{"compound": "α-cristobalite SiO2(101) with 4.9 F per nm²", "system": "Cl atom (bonded to Al) of intact adsorbed AlMe2Cl, coverage 0.61 per nm²", "method": "r²SCAN ΔSCF on r²SCAN+rVV10 geometries", "remark": "its lab check passed, but had no case like this", "Cl 2p3/2 XPS peak position on a binding-energy scale zeroed at the adsorbate-free surface's vacuum level and calibrated with one measured line [eV]": 204.60}
{"compound": "Ru(0001), with a quarter layer of O in hcp hollows (2×2)", "system": "Cl atom (in Cl2Si; bonded to Si) of reacted SiCl4 (split into Cl2Si (on O and Ru) and 2 × Cl (on Ru)), coverage 0.99 per nm²", "method": "PBEsol ΔSCF on r²SCAN+rVV10 geometries", "remark": "its lab check passed, but had no case like this; other products may be lower", "Cl 2p3/2 binding energy (referenced to the Fermi level, calibrated to one measured line) [eV]": 198.96}
{"compound": "bare (100)-oriented silicon surface with asymmetric dimers in a primitive (2×2) pattern", "system": "Cl atom (bonded to Si of the surface; one of 2 alike) of reacted HfCl4 (split into Cl2Hf (on Si) and 2 × Cl (on Si)), coverage = 0.85/nm2", "method": "HSE06 ΔSCF on r²SCAN+rVV10 geometries", "remark": "its lab check passed, but had no case like this; other products may be lower", "Cl 2p3/2 XPS peak position on a binding-energy scale zeroed at the adsorbate-free surface's vacuum level and calibrated with one measured line [eV]": 203.85}
{"compound": "0.25 ML O(fcc)/Ir(111)-(2×2)", "system": "Cl atom (in Cl2P; bonded to P) of reacted PCl3 (split into Cl2P (on Ir and O) and Cl (on Ir)), coverage = 0.98/nm2", "method": "RPBE ΔSCF on r²SCAN+rVV10 geometries", "remark": "its lab check passed, but had no case like this; other products may be lower", "Cl 2p3/2 binding energy (referenced to the Fermi level, calibrated to one measured line) [eV]": 199.04}
{"compound": "am-Al2O3 with a surface OH concentration of 7.2 per nm²", "system": "Cl atom (bonded to 3 F) of intact adsorbed ClF3, coverage = 0.90/nm2", "method": "PBEsol ΔSCF on r²SCAN+rVV10 geometries", "remark": "its lab check passed, but had no case like this; one small patch, and a learned potential made the glass; the surface is metastable, as it has a lower form; at best metastable, as a reacted form is lower; less sure, as electrons probably drifted into a level that the hole pulls down; functionals disagree widely", "Cl 2p3/2 XPS peak position on a binding-energy scale zeroed at the adsorbate-free surface's vacuum level and calibrated with one measured line [eV]": 209.10}